Q: What does r2SCAN on HSE06 geometries give for a vacancy of N next to interstitial H in BN (space group F-43m) (charge +1, spin 1/2, about C3v symmetry, nucleus: B with 3 N at 1.49 to 1.51 Å, 1.98 Å from the atom with the most spin, mean of 3 alike)?
A: The ¹¹B quadrupolar coupling constant CQ is 2.76 MHz and the Voronoi atomic spin population ρ is 0.159 electrons.